When cubic InAl3Sb4 (P-43m, No. 215) is calculated with HSE06+D3, the mean atomic volume is 29 Å3/atom.

When KPt4Ge12 (Im-3) is calculated with r2SCAN, the E_form of the lowest-energy stoichiometric antisite pair is 1.23 eV.

We ran HSE06 on trigonal KY2SbTe2 (P-3m1, No. 164) and found that its computed minimum direct band gap is 2.02 eV and its computed Eg^SOC is 0.47 eV.

We ran r2SCAN on the (211) surface of NbNi4As2 (P42/mnm) (no spin) and found that its work function φ is 4.7 eV.

When cubic Hg2Co2O7 (Fd-3m, No. 227) is calculated with r2SCAN (remark: the magnetic order is undecided), the net magnetization is 0.4 μ_B/atom.

We ran r2SCAN on orthorhombic VMoO5 (vanadyl molybdate) (Pnma, No. 62) and found that its formation enthalpy is -2.3 eV per atom.

When tetragonal K2BeSnSe4 (I-42m, No. 121) is calculated with r2SCAN+rVV10, the shear elastic modulus is 19 GPa and the Young's modulus (Y) is 46 GPa.

We ran r2SCAN on tetragonal NbMo7Ge4Si12 (P4/mmm, No. 123) and found that its crystallographic density Dx is 6.92 g/cm3, its energy above the lowest-energy combination of other phases is 33 meV/atom, its atomisation energy per atom is 5.27 eV per atom and its N(EF) is 0.12 per eV per atom.